{"compound": "SiH4* on F-precovered Ir(211), 12.8 F nm⁻²", "system": "1.09 nm² cell", "method": "rev-vdW-DF2", "remark": "this method missed its lab check on clean surfaces; the layer rearranges into a higher form than its reference, and a lower one may exist; a pose with a barely broken bond is lower; an adsorbed state may be short-lived; it may split as it lands", "adsorption energy (negative if bound) [eV]": -0.89}
{"compound": "Sn(NMe2)4 adsorbed on hydroxylated β-Ga2O3(010), with 5.8 terminal OH and 5.8 bridging OH per nm²", "system": "coverage 0.73 per nm², intact", "method": "rev-vdW-DF2//r2SCAN+rVV10", "remark": "not checked against measurements", "adsorption energy (negative if bound) [eV]": -1.24}
{"compound": "Rh(hfac)(CO)2 adsorbed on Rh(211) precovered with 5.6 Al per nm²", "system": "1.78 nm² cell, hfac: hexafluoroacetylacetonate", "method": "optB88-vdW//rev-vdW-DF2", "remark": "the same calculation in rev-vdW-DF2 missed its lab check on clean surfaces; it may split as it lands", "adsorption energy (negative if bound) [eV]": -5.57}
{"compound": "SiH2I2 adsorbed on Ni/Si-terminated NiSi(111) precovered with 1.7 CH2CHCH2 per nm²", "system": "1.16 nm² cell", "method": "r2SCAN+rVV10//rev-vdW-DF2", "remark": "the same calculation in rev-vdW-DF2 missed its lab check on clean surfaces; an adsorbed state may be short-lived; it may split as it lands", "adsorption energy (negative if bound) [eV]": -0.67}
{"compound": "SiH3(NMe2) adsorbed on fluorinated monoclinic ZrO2(001), with 7.5 bridging F per nm²", "system": "coverage 0.93 per nm², intact", "method": "r2SCAN+rVV10", "remark": "not checked against measurements", "adsorption energy (negative if bound) [eV]": -1.25}
{"compound": "Al(C2H5)F2* on Al-terminated D0₂₃ (tI16) ZrAl3(110)", "method": "rev-vdW-DF2", "remark": "this method missed its lab check", "adsorption energy (negative if bound) [eV]": -2.07, "formation energy (against Al(s), CH4(g), HF(g) and H2(g)) [eV]": -3.33}
{"compound": "N2O adsorbed on CH2CHCHCH2-precovered Ru(0001) with 2.0 CH2CHCHCH2 per nm²", "system": "1.02 nm² cell", "method": "RPBE//rev-vdW-DF2", "remark": "the same calculation in rev-vdW-DF2 missed its lab check on clean surfaces", "adsorption energy (negative if bound) [eV]": -0.36}
{"compound": "Cu(P(CH3)3)(acac) adsorbed on Al/Cu-terminated θ-CuAl2(101)", "system": "acac: acetylacetonate", "method": "r2SCAN+rVV10//rev-vdW-DF2", "remark": "the same calculation in rev-vdW-DF2 missed its lab check; some starts fell apart, so it may be short-lived", "adsorption energy (negative if bound) [eV]": -3.04, "formation energy (against Cu(s), CH4(g), H2O(g), PH3(g) and H2(g)) [eV]": 4.86}